cadmium pyroborate (P-1, no. 2)
functional: DFT (r2SCAN)
volumetric mass density: 5.14 g/cm^3
signed distance to the hull of all other phases (positive above): -3 meV per atom
E_coh per atom: 5.25 eV per atom

double perovskite bismuth iron chromium oxide
functional: DFT (r2SCAN)
electron density-of-states effective mass: 10.53 mₑ
electron effective mass in the lightest direction: 6.99 mₑ
m*e along the heaviest axis: 8.68 mₑ
vertical energy gap from the conduction band edge to the next band up: 0.09 eV
m*_DOS,h: 7.73 mₑ
hole effective mass in the lightest direction: 2.35 mₑ

Sc2CoCu (P4/mmm, no. 123)
functional: r2SCAN+rVV10
atomic volume: 16.1 Å3/atom

Rb2CdF4 (I4/mmm, no. 139)
functional: DFT (r2SCAN)
high-frequency dielectric constant ε∞: 2.17

NaAgF2 (Pmmn, no. 59)
functional: DFT (r2SCAN)
magnetic moment: 0.00 μB/atom

Hg2Zn2(SO4)3 (C2/c, no. 15)
functional: hybrid DFT (HSE06)
theoretical direct band gap: 4.23 eV

germanium disulfide (I-42d, no. 122)
functional: DFT (r2SCAN)
volumetric mass density: 3.13 g/cm^3
signed distance to the hull of all other phases (positive above): 7 meV per atom
E_coh per atom: 3.66 eV per atom
measured: GeS2 (phase not stated): density 3.09 g/cm³, cohesive energy 3.63 eV per atom (heats of formation)

Li2RhPb (F-43m, no. 216)
functional: DFT (r2SCAN)
⟨ε2^inter⟩ (λ = 800–2500 nm): 21.4
⟨σ_abs⟩/V over the 700–1350 nm band for a small sphere in H₂O: 5.6 μm² per μm³
⟨σ_abs⟩/V over the 400–700 nm band for a small sphere in H₂O: 35.0 μm² per μm³

La2AlSi2 (Immm)
functional: DFT (PBEsol)
atomic volume: 22.7 Å3/atom

scrutinyite (lead dioxide)
functional: r2SCAN+rVV10
magnetic moment: 0.00 μB/atom

BaRhSb2 (Cmcm)
functional: isotropic Eliashberg theory in PBEsol
superconducting Tc within the isotropic approximation to Eliashberg theory: 0.3 K

Ca3Ag3Ge2As (P-62m, no. 189)
functional: PET-OMAD, quasi-harmonic to first order (on a structure that the potential relaxed and DFT didn't)
Grüneisen γ (300 K, ML potential): 1.96